Computed values

zinc orthogermanate (Zn2GeO4) (I4_1/amd, #141), B_Ge, 1 of 4 replaced / vdW-DF2 / ΔE_sub: 1.27 eV
Y3PtAl3Ge2 (P-62m), (10-10) surface, 6.0 Å film / r²SCAN+D3(BJ)+SOC / surface energy: 1.39 J m-2
PbMgKCs (P2_1/m, #11) / LDA / theoretical E_gap (HOMO-LUMO): 0.000 eV
Pd7Ru (Fm-3m, #225), neutral O_i, 32-atom supercell / vdW-DF-C09 / D(E) averaged from about 0.4 eV below to about 0.4 eV above EF: 1.563 states/eV per atom
AlZr3O (Cmcm, #63), neutral Al_i, 30-atom supercell / r2SCAN / D(E) averaged from about 0.4 eV below to about 0.4 eV above EF: 0.556 states/eV per atom
Hf3Si (I4/mmm, #139), (1 0 0)-oriented surface, film 8.2 angstroms in thickness / r2SCAN / mean distance to the closest neighbouring atom: 2.869 Å / vertical distance between the film's topmost and bottommost nuclei: 6.272 Å / minimum interatomic distance: 2.804 Å
CdZn3SeTe3 (R3m), I substituting for Te (site 3 of 3), 1 in 12 / r2SCAN / ΔE_sub: 1.41 eV
Pb3SeTe2 (C2/c, #15), (0 1 0)-oriented surface, film 13.4 angstroms in thickness / HSE06 / E_vac − E_CBM: 3.61 eV